Task: estimate the DD-r2SCANH result for a neutral Te vacancy (VTe) in Cs₂TeCl₄I₂ (I4/mmm, #139) (calculated in a cell of 36 atoms).
Answer: calculated largest Eg near the Fermi energy 2.735 eV, calculated energy gap between occupied and unoccupied states 2.735 eV, total spin magnetic moment of the cell 4 μ_B and maximum spin magnetic moment on a single atom 0.799 μ_B

Task: estimate the DFT-LDA result for a (100)-oriented surface of Fe₃Ni₂ (Pmna, #53) (8.0-Å-thick slab).
Answer: workfunction 5.19 eV